Al3InP4 (P-43m), +0.5% biaxial strain in the (001) plane / GLLB-SC / average electron effective mass: 0.37 m₀
CaSnCl$_4$ (No. 129) / GLLB-SC / average electron effective mass: 0.70 m₀
YLuSe2F2 (R-3m), +1.6% biaxial strain in the (0001) plane / r2SCAN+D3(BJ) / average electron effective mass: 0.53 m₀
palladium ditelluride, sheet, biaxial strain ε$_∥$ = +1% / DFT-PBEsol (remark: doubtful) / average electron effective mass: 0.43 m₀